DFT results

1. InPaO4 (space group I4_1/amd, no. 141): r2SCAN magnetic moment 0.00 μB per atom
2. Li5MnO3 (space group P2_1/m, no. 11): PBE magnetic moment 0.00 μB per atom
3. KNaIrO4 (space group C2/c): r2SCAN+rVV10 magnetic moment 0.00 μB per atom
4. CrPt (space group P6_3/mmc, no. 194): r2SCAN magnetic moment 0.00 μB per atom
5. Er2Re3Si3 (space group I4/m, no. 87): r2SCAN (remark: 4f moments left out) magnetic moment 0.00 μB per atom
6. V2MoO6F4 (space group Fmm2, no. 42): r2SCAN+rVV10 magnetic moment 0.00 μB per atom
7. Mg2SbN3 (space group P4_2/mnm, no. 136): r2SCANh magnetic moment 0.00 μB per atom
8. Li2NiMnO4 (space group P2, no. 3): r2SCAN+U magnetic moment 0.38 μB per atom
9. CaH(NH2) (space group I4_1md, no. 109): r2SCAN magnetic moment 0.00 μB per atom
10. LiPt2AlO6 (space group C2/m, no. 12): r2SCAN+rVV10 magnetic moment 0.00 μB per atom
11. LiRuO2 (space group Pnnm, no. 58): r2SCAN (remark: the magnetic order is undecided) magnetic moment 0.04 μB per atom
12. YWO3N (space group Cc, no. 9): r2SCAN+rVV10 magnetic moment 0.00 μB per atom
13. YAl2Ge2 (space group P-3m1, no. 164): r2SCAN magnetic moment 0.00 μB per atom
14. ScSI (space group Pmmn): PBE magnetic moment 0.00 μB per atom
15. BaSrMnWO6 (space group F-43m, no. 216): r2SCAN+U magnetic moment 0.00 μB per atom
16. NaGeAsO5 (space group Pbam, no. 55): r2SCAN magnetic moment 0.00 μB per atom